Simulation summary

Crystal; Space group; Functional; Result
Sc7As2Te2; Imm2; r2SCAN; states at Fermi level with spin-orbit coupling 0.50 per eV per atom
Mg6AuAl2; P-62m; r2SCAN; states at Fermi level with spin-orbit coupling 0.39 per eV per atom
MgPt3Si2; C2/m; r2SCAN; "states at Fermi level with spin-orbit coupling 0.29 per eV per atom; cohesive energy with spin-orbit coupling 5.12 eV/atom"
La3SnTe2; Immm, #71; r2SCAN+rVV10; states at Fermi level with spin-orbit coupling 0.37 per eV per atom
Ac2AgIn3; Cm; r2SCAN; states at Fermi level with spin-orbit coupling 0.52 per eV per atom
Remeika phase Nd3Ir4Sn13; Pm-3n, #223; r2SCAN; states at Fermi level with spin-orbit coupling 0.35 per eV per atom
Y3AuGa3; C2/m, #12; r2SCAN; states at Fermi level with spin-orbit coupling 0.39 per eV per atom
Hf6CN5; C2/m, #12; r2SCAN; "states at Fermi level with spin-orbit coupling 0.24 per eV per atom; cohesive energy with spin-orbit coupling 7.43 eV/atom"
Pu3I3Cl5; Amm2, #38; r2SCAN+rVV10; states at Fermi level with spin-orbit coupling 0.93 per eV per atom
SrNiSn; P4/nmm, #129; r2SCAN; states at Fermi level with spin-orbit coupling 0.84 per eV per atom
ordered Hf0.75Zr0.25Zn2; P3m1, #156; r2SCAN; "states at Fermi level with spin-orbit coupling 0.41 per eV per atom; cohesive energy with spin-orbit coupling 3.25 eV/atom"
ScW2Mn9; C2, #5; r2SCAN; "states at Fermi level with spin-orbit coupling 0.72 per eV per atom; cohesive energy with spin-orbit coupling 3.90 eV/atom"
LaAuIn3; I4mm, #107; r2SCAN; states at Fermi level with spin-orbit coupling 0.27 per eV per atom
NiPtCuSn; Pmmm, #47; r2SCAN; states at Fermi level with spin-orbit coupling 0.38 per eV per atom
TiPt8; I4/mmm, #139; r2SCAN; "states at Fermi level with spin-orbit coupling 0.95 per eV per atom; cohesive energy with spin-orbit coupling 5.56 eV/atom"
Ni12In3Sb; P4/mmm, #123; r2SCAN; states at Fermi level with spin-orbit coupling 0.66 per eV per atom
TaCoRh; P63/mmc, #194; r2SCAN; "states at Fermi level with spin-orbit coupling 0.50 per eV per atom; cohesive energy with spin-orbit coupling 6.14 eV/atom"
Ta5Pt; C2/m, #12; r2SCAN; "states at Fermi level with spin-orbit coupling 0.60 per eV per atom; cohesive energy with spin-orbit coupling 7.42 eV/atom"
TiNb3Ir4; P4/mmm; r2SCAN; "states at Fermi level with spin-orbit coupling 0.67 per eV per atom; cohesive energy with spin-orbit coupling 6.84 eV/atom"
LaHgSi; Cmcm, #63; r2SCAN; states at Fermi level with spin-orbit coupling 0.42 per eV per atom
V3Rh3Pt2; Immm, #71; r2SCAN; "states at Fermi level with spin-orbit coupling 0.65 per eV per atom; cohesive energy with spin-orbit coupling 5.46 eV/atom"
Ta2FeCo; Amm2, #38; r2SCAN; "states at Fermi level with spin-orbit coupling 0.69 per eV per atom; cohesive energy with spin-orbit coupling 6.08 eV/atom"
La2Pt2Cu; C2/m, #12; r2SCAN; "states at Fermi level with spin-orbit coupling 0.55 per eV per atom; cohesive energy with spin-orbit coupling 5.31 eV/atom"
Pt9Zn2Sn; P4/mmm, #123; r2SCAN; states at Fermi level with spin-orbit coupling 0.76 per eV per atom
Y4CuTe; Pnma, #62; r2SCAN; states at Fermi level with spin-orbit coupling 0.71 per eV per atom
Ca2Pt6GaB; R-3m, #166; r2SCAN; states at Fermi level with spin-orbit coupling 0.40 per eV per atom
La2PtZn3Al4; P-4m2, #115; r2SCAN; "states at Fermi level with spin-orbit coupling 0.39 per eV per atom; cohesive energy with spin-orbit coupling 3.80 eV/atom"
BaPdPuSe3; Cmcm; r2SCAN+rVV10; states at Fermi level with spin-orbit coupling 0.31 per eV per atom
ScHf2Ni9; R-3m, #166; r2SCAN; "states at Fermi level with spin-orbit coupling 0.82 per eV per atom; cohesive energy with spin-orbit coupling 5.17 eV/atom"
Fe2Pt5Al; Pbam; r2SCAN; "states at Fermi level with spin-orbit coupling 0.42 per eV per atom; cohesive energy with spin-orbit coupling 5.32 eV/atom"
Zr5Ge2Sb; I4/mcm; r2SCAN; states at Fermi level with spin-orbit coupling 0.81 per eV per atom
Os2Al3; I4/mmm; r2SCAN; "states at Fermi level with spin-orbit coupling 0.36 per eV per atom; cohesive energy with spin-orbit coupling 5.81 eV/atom"